{"compound": "Li2TlAsI6", "space_group": "R-3", "method": "r²SCAN", "remark": "doubtful", "CBM effective mass [m₀]": 0.55}
{"compound": "ordered KMg0.5Cd0.5As", "space_group": "P-4m2, #115", "method": "BEEF-vdW", "CBM effective mass [m₀]": 0.09}